thermal ALD of NiSi on Ni/Si-terminated NiSi(111) from NiCp2, then SiH2Cl2, doses: 10 Pa for 2 s then 100 Pa for 10 s, with 5 s purges by a mean-field microkinetic model on r²SCAN+rVV10//rev-vdW-DF2 (worse than guessing on published processes) (remark: this model missed its lab check; the model has no sink for the precursor's carbon, so any that stays limits growth; some by-products' volatility is assumed; no growth of NiSi, with solid SiC favoured; that may be false, as this functional puts deposition too far uphill; not yet steady) => net Ni growth per cycle (200 °C) 0.00 atoms/nm², net Si growth per cycle (200 °C) 0.00 atoms/nm²
homogeneous gas reaction HfCl$_{4}$ + CH$_{3}$ → HfCl$_{3}$ + CH$_{3}$Cl (abstraction route) by CCSD(T)//ωB97X-D3(BJ) (remark: the same calculation in ωB97M-V missed its lab check on transition metals' reaction enthalpies; strong spin-orbit coupling is left out) => reaction enthalpy at 298 K 154.9 kJ/mol
Re2Al in I4/mmm, 0.2 at.% excess Al by RPBE + dilute-defect thermodynamics (remark: the same calculation in r2SCAN missed its lab check on diffusion in compounds; a lower path may exist) => effective activation energy at 300 °C of diffusion by the Al antisite-vacancy pair, formation plus migration (along c) 5.15 eV, effective activation energy at 300 °C of diffusion by the divacancy, formation plus migration (along c) 9.62 eV, effective activation energy at 300 °C of diffusion by the Al interstitial, formation plus migration (along c) 7.34 eV, effective activation energy at 300 °C of diffusion by the Re interstitial, formation plus migration (along c) 8.88 eV
the gas-phase dissociative ionization e⁻ + BH2Ph → BHPh + H⁺ + 2 e⁻ by r²SCAN-D4//ωB97X-D3(BJ) (remark: not checked against measurements) => thermochemical threshold energy at 0 K 17.90 eV
single gas-phase pair of neutral V and I atoms, lowest-energy state found, separate α and β spatial orbitals by scalar-relativistic PBE0 (remark: unlike r2SCAN's) => net number of unpaired spins (0.3 Å apart) 2, net number of unpaired spins (0.35 Å apart) 2
wet-etch step in which aqueous H$_{2}$PO$_{4}$⁻ breaks the Si-O bond of the SiO$_{2}$ cluster model SiF$_{3}$-OSi(OH)$_{3}$, 3 additional explicit H₂O, etchant at 1 mol L⁻¹, associative reaction path by ωB97M-V/C-PCM//B3LYP-D4 (remark: this method missed its lab check; in ωB97M-V/SMD it lies below a neighboring minimum, so is no barrier from that side) => Gibbs energy of the third transition state relative to the separated reactants (H transfer, 25 °C) -18.7 kJ/mol
breakdown of CH$_{2}$NH already adsorbed on N/Ti-terminated TiN(100) into CH$_{2}$* and NH* by harmonic transition-state theory on optB88-vdW//rev-vdW-DF2 (remark: the same calculation in rev-vdW-DF2 missed its lab check on barriers; the barrier may be too low, as DFT didn't follow the whole path) => log10 of the forward rate constant in s⁻¹ (200 °C) -3.4, log10 of the forward rate constant in s⁻¹ (300 °C) -0.5, log10 of the forward rate constant in s⁻¹ (400 °C) 1.6, log10 of the backward rate constant in s⁻¹ (300 °C, per site at unit coverages) 8.7, log10 of the reaction probability per collision from the gas (300 °C) -7.7
gaseous RuMe⁺, quintet, cation of: methylruthenium by B2GP-PLYP-D3(BJ)//ωB97X-D3(BJ) (remark: a ground state's spin is unsure) => electronic energy of the triplet relative to the quintet 0.33 eV
the reaction AlH(CH3)2Cl* + RhCl2* → AlH(CH3)Cl* + Rh(CH3)Cl2* on Al/Rh-terminated RhAl(110) by rev-vdW-DF2 (remark: this method missed its lab check; a bond is so stretched that an adsorbate may be little more than its pieces; the barrier may be far too high, as the path may not begin at the reactant's lowest pose) => activation barrier from the separately adsorbed reactants 1.12 eV
the gas-phase reaction MgBr → Mg + Br by r²SCAN-D4//PBE0-D3(BJ) (remark: not checked against measurements) => bond dissociation enthalpy at 298 K 288.7 kJ/mol
cubic nickel monoaluminide (NiAl) in Pm$\bar{3}$m, #221, random substitution of aluminum by nickel, Al-site fraction 12%, overall site fraction 6.1/100 by DFT (PBEsol) => density 6.45 g/cm³, volume change from the perfect crystal with as many sites (uncertain by 0.5 points or more) -1.2 %
CH$_{3}$C(CH$_{2}$)(CH$_{3}$)NH$_{2}$* → CH$_{3}$C(CH)(CH$_{3}$)NH$_{2}$* + H* on Mo(110) by harmonic transition-state theory on r²SCAN+rVV10//rev-vdW-DF2 (remark: the same calculation in rev-vdW-DF2 missed its lab check on barriers) => log10 of the forward rate constant in s⁻¹ (200 °C) 9.6, log10 of the forward rate constant in s⁻¹ (300 °C) 10.3, log10 of the forward rate constant in s⁻¹ (400 °C) 10.7, log10 of the backward rate constant in s⁻¹ (300 °C, per site at unit coverages) 3.0
TiCl(NH$_{3}$)⁺ + Cl + 2e⁻ channel in electron ionization of gaseous TiCl$_{2}$(NH$_{3}$) by PBE0-D3(BJ)//ωB97X-D3(BJ) (remark: not checked against measurements) => thermochemical threshold energy at 0 K 10.99 eV
clean 2×1-reconstructed Si(001) surface with one Sn impurity just beneath the reaction site, reaction SiH3CH3(g) → SiH2CH3* + H* (dissociative adsorption) at the two atoms of one dimer (bare Si and bare Si), surface supercell of 2.36 nm² by HSE06-D3(BJ)//r²SCAN+rVV10 (remark: r2SCAN+rVV10 missed its lab check on barriers) => activation barrier (from the adsorbed state) 0.36 eV, transition-state energy (relative to the separated reactants) -0.38 eV, reverse barrier 2.02 eV, overall barrier (largest rise from any state to a later one) 0.36 eV
interstitial W inside the layer in free-standing monolayer 2H-WS2 by rev-vdW-DF2 (remark: a further charge may be stable) => most stable charge with Fermi level in mid gap 0.00 e
the reaction CH3CH2OH* → CH2CH2OH* + H* on Rh(111) by optB88-vdW//rev-vdW-DF2 (remark: the same calculation in rev-vdW-DF2 missed its lab check) => activation barrier from the adsorbed reactant 0.74 eV, energy of the transition state relative to the gas-phase reactant -0.07 eV
single gas-phase pair of neutral Ti and Rh atoms, lowest-energy state found, separate α and β spatial orbitals by scalar-relativistic r²SCAN => net number of unpaired spins (0.6 Å apart) 3, net number of unpaired spins (0.7 Å apart) 1, net number of unpaired spins (0.8 Å apart) 1, net number of unpaired spins (0.9 Å apart) 1, net number of unpaired spins (1 Å apart) 1, net number of unpaired spins (1.1 Å apart) 1
the gas-phase ion-pair formation e⁻ + NEt2 → CH3CH2NCH2⁺ + CH3⁻ + e⁻, parent molecule: diethylaminyl radical by CCSD(T)//ωB97X-D3(BJ) (remark: not checked against measurements) => thermochemical threshold energy at 0 K 9.84 eV
amorphous In-Ga oxide (In:Ga = 1:2), O atom (bonded to 2 In and 1 Ga; 3.79 Å from the defect) at interstitial H (charge -1; as H on metal; nearest metals In at 1.8 Å, In at 2.0 Å, Ga at 2.8 Å, In at 3.0 Å and In at 3.6 Å) by LAK on r²SCAN geometries (remark: such values missed their lab check; a learned potential made the glass; usually not the lowest form at this charge; includes a lasting rearrangement of the glass) => quadrupole coupling C_Q of ¹⁷O 4.79 MHz
bcc tantalum, interstitial H ($\mathrm{H_{i}}$) diffusion, path: the lowest for long-range travel by r2SCAN meta-GGA (remark: the same calculation in PBEsol missed its lab check) => lowest principal value of the saddle's elastic dipole less the ground state's orientation average (positive if it expands the crystal) -1.5 eV, middle principal value of the saddle's elastic dipole less the ground state's orientation average (positive if it expands the crystal) 0.5 eV, highest principal value of the saddle's elastic dipole less the ground state's orientation average (positive if it expands the crystal) 1.5 eV
heavily fluorine-doped SnO$_{2}$ (P42/mnm) with 1.04% oxygen-site substitution (5.7×10²⁰ cm⁻³), periodic neutral impurities, r2SCAN lattice of the undoped host, spin-orbit coupling neglected by r2SCAN meta-GGA (remark: not checked against measurements) => shift of the valence band edge on doping (aligned at the host's cores) -0.019 eV, spectral weight kept by the valence band edge 97 %, share of the valence band edge on F 0.0 %, shift of the conduction band edge on doping (aligned at the host's cores) -0.057 eV, spectral weight kept by the conduction band edge 99 %, share of the conduction band edge on F 0.2 %
fcc Ir Σ3 [1$\bar{1}$0] ATGB with (55$\bar{1}$)/(117) planes by r²SCAN + Landauer transport (remark: this method missed its lab check) => specific resistance 0.438 fΩ m², mean electron reflection probability (incident from the (55-1) grain) 46.5 %, mean electron reflection probability (incident from the (117) grain) 47.3 %, Landauer conductance per area 1.072 ×10¹⁵ S/m²
reaction Ru(C6H6)(chd)(g) + 2 SiHCl3(g) → RuSi(s) + 2 C6H6(g) + SiCl4(g) + H2(g) + 2 HCl(g), chd: 1,3-cyclohexadiene by optB88-vdW//rev-vdW-DF2 (remark: this method missed its lab check, putting depositions too far uphill) => electronic reaction energy -0.59 eV, reaction free energy with each gas at 1 bar (200 °C) -2.66 eV, reaction free energy with each gas at 1 bar (300 °C) -3.04 eV, reaction free energy with each gas at 1 bar (400 °C) -3.41 eV
N on O's site in amorphous In-Ga-Zn oxide (In:Ga:Zn = 2:3:1), at an O site originally bonded to Ga at 1.87 Å, In at 2.12 Å, In at 2.14 Å, Fermi level at the conduction band minimum, against ½N2 and ½O2 by HSE06 hybrid DFT (remark: a learned potential made the glass; not checked against measurements, and a related check on crystals missed; one site in one model) => formation energy (charge +1) 5.22 eV, formation energy (charge -1) 3.82 eV
gas-phase reaction Cr(CO)5(PH3) → Cr(CO)4(PH3) + CO by ωB97M-V//PBE0-D3(BJ) (remark: this method missed its lab check) => bond dissociation enthalpy at 298 K 163.1 kJ/mol, Gibbs energy of reaction at 298 K and 1 bar 112 kJ/mol, Gibbs energy of reaction at 500 K and 1 bar 76 kJ/mol, Gibbs energy of reaction at 700 K and 1 bar 40 kJ/mol
B2 ScAl by RPBE//rev-vdW-DF2 => energy of formation -0.43 eV/atom
the reaction TiI4* + AlI3* → AlI4* + TiI3* on Al-terminated Al3Ti(110) by harmonic transition-state theory on r²SCAN+rVV10//rev-vdW-DF2 (remark: the same calculation in rev-vdW-DF2 missed its lab check on barriers; may include the slab's own magnetism; the program warned about an electronic state; close to its periodic image, so may depend on the cell's size; only an estimate, as no saddle converged; further bonds break past the saddle) => log10 of the forward rate constant in s⁻¹ (200 °C, per site at unit coverages) -4.5, log10 of the forward rate constant in s⁻¹ (300 °C, per site at unit coverages) -1.4, log10 of the forward rate constant in s⁻¹ (400 °C, per site at unit coverages) 0.8
bare Co(0001), MoO2Br2 adsorbed, 0.84 nm² cell by transition-state theory on rev-vdW-DF2//r²SCAN+rVV10 (remark: this method missed its lab check on desorption; the adsorbed molecule has a nearly broken bond) => Arrhenius activation energy of molecular desorption (250 °C) 2.48 eV, log10 of the rate constant of molecular desorption in s⁻¹ (150 °C) -12.2, log10 of the rate constant of molecular desorption in s⁻¹ (250 °C) -6.5, log10 of the rate constant of molecular desorption in s⁻¹ (350 °C) -2.7, log10 of the rate constant of molecular desorption in s⁻¹ (450 °C) 0.1
CH$_{2}$C(O)CHNC* → CH$_{2}$C(CH)O* + CN* on Cu(111) by harmonic transition-state theory on r²SCAN+rVV10//rev-vdW-DF2 (remark: the same calculation in rev-vdW-DF2 missed its lab check on barriers) => log10 of the forward rate constant in s⁻¹ (200 °C) 0.6, log10 of the forward rate constant in s⁻¹ (300 °C) 2.9, log10 of the forward rate constant in s⁻¹ (400 °C) 4.6, log10 of the backward rate constant in s⁻¹ (300 °C, per site at unit coverages) 3.9
elementary step SiHCl$_{2}$* → SiHCl* + Cl* on the Si-terminated (210) surface of TiSi (cell with b < c < a) by harmonic transition-state theory on rev-vdW-DF2 (remark: this method missed its lab check on barriers) => log10 of the forward rate constant in s⁻¹ (200 °C) 11.4, log10 of the forward rate constant in s⁻¹ (300 °C) 11.7, log10 of the forward rate constant in s⁻¹ (400 °C) 11.9, log10 of the backward rate constant in s⁻¹ (300 °C, per site at unit coverages) 10.8
one Ar atom on free-standing monolayer h-BN with a ten-atom hole (two fused rings) whose 8 rim atoms each carry one H, the relaxed defect's two sides differ, and one is called the upper by transition-state theory on r²SCAN+rVV10 (remark: not checked against measurements; rough, by a factor of ten or more; no tunnelling) => log10 of the rate of crossing the barrier through the sheet in s⁻¹ (per opening, from the gas at 1 bar, 25 °C) 2.2, log10 of the prefactor for crossing the barrier through the sheet in s⁻¹ (per opening, from the gas at 1 bar, 25 °C) 6.2, log10 of the rate of crossing the barrier through the sheet in s⁻¹ (per opening, from the gas at 1 bar, 400 °C) 4.6, log10 of the prefactor for crossing the barrier through the sheet in s⁻¹ (per opening, from the gas at 1 bar, 400 °C) 6.4
Si-rich a-SiN:H with 13 at.% H (Si$_{52}$N$_{56}$H$_{16}$ model), one H2O molecule, at rest in the lowest-energy site of one cell, centered 2.16 Å from the nearest atom of the pristine glass, shortest contact H–N 1.86 Å by r²SCAN+rVV10 (remark: the glass is a bond-switching model; for the intact gas, which may also react with the glass) => Bader charge of the molecule -0.05 e, longest bond length in the molecule 0.985 Å, largest displacement of an atom of the glass 0.28 Å, strain energy of the glass 0.07 eV